Computed values

| compound | case | theory | minimum Ni–O interatomic distance in charge state +3 [Å] | Ni off-site displacement, q = +3 [Å] | minimum Ni–O interatomic distance in charge state +2 [Å] | Ni off-site displacement, q = +2 [Å] | minimum Ni–O interatomic distance in charge state 0 [Å] | Ni off-site displacement, q = 0 [Å] |
|---|---|---|---|---|---|---|---|---|
| rhombohedral yttrium oxide fluoride | Ni atom occupying an Y lattice site | HSE06 | 1.84 | 0.71 | 2.00 | 0.61 | 1.87 | 0.58 |